ωB97M-V/SMD//B3LYP-D4 with no outer waters predicts that [TeOF4]2- (solvent: water) (square pyramidal, singlet) has a Te–F Wiberg bond index of 0.36 and a Te–oxo Wiberg bond index of 1.12.